- Ga3Au4 (I4/mmm): r2SCAN meta-GGA real part of the dielectric function at 633 nm -17, imaginary permittivity ε″ at 633 nm 25
- MoTaTi (Cmcm): r2SCAN meta-GGA real part of the dielectric function at 633 nm -6.4, imaginary permittivity ε″ at 633 nm 24
- Bi8Pt3Co (P2/m): r2SCAN+rVV10 real part of the dielectric function at 633 nm 2.1, imaginary permittivity ε″ at 633 nm 32
- Zn12CuHf3 (P4/mmm): r2SCAN meta-GGA real part of the dielectric function at 633 nm -9.5, imaginary permittivity ε″ at 633 nm 21
- HoFe2B2 (I4/mmm): r2SCAN meta-GGA real part of the dielectric function at 633 nm 4.5, imaginary permittivity ε″ at 633 nm 19
- ordered Ba0.5Sr0.5NiP (P-3m1): r2SCAN meta-GGA real part of the dielectric function at 633 nm -1.0, imaginary permittivity ε″ at 633 nm 9.3
- Co4HfSc (F-43m): r2SCAN meta-GGA real part of the dielectric function at 633 nm -5.5, imaginary permittivity ε″ at 633 nm 30
- AlPdAu2 (P4/mmm): r2SCAN meta-GGA real part of the dielectric function at 633 nm -1.6, imaginary permittivity ε″ at 633 nm 14
- ScZrZn2Ga2 (P-3m1): r2SCAN meta-GGA real part of the dielectric function at 633 nm 3.5, imaginary permittivity ε″ at 633 nm 18
- Al2Ga2Zn3 (P-1): r2SCAN meta-GGA real part of the dielectric function at 633 nm -27, imaginary permittivity ε″ at 633 nm 28
- Ba3Cu4As4 (C2/m): r2SCAN meta-GGA real part of the dielectric function at 633 nm 7.5, imaginary permittivity ε″ at 633 nm 14
- AlAgMg2 (Amm2): r2SCAN meta-GGA real part of the dielectric function at 633 nm -23, imaginary permittivity ε″ at 633 nm 27
- Pt2SbTe (R3m): r2SCAN+rVV10 real part of the dielectric function at 633 nm -13, imaginary permittivity ε″ at 633 nm 19
- Y6LaTe8 (Fm-3m): r2SCAN+rVV10 real part of the dielectric function at 633 nm 2.7, imaginary permittivity ε″ at 633 nm 2.1
- AgCuCa4N2 (Amm2): r2SCAN meta-GGA real part of the dielectric function at 633 nm 0.47, imaginary permittivity ε″ at 633 nm 11
- Sr2Pt2Al (C2/c): r2SCAN meta-GGA real part of the dielectric function at 633 nm -3.3, imaginary permittivity ε″ at 633 nm 15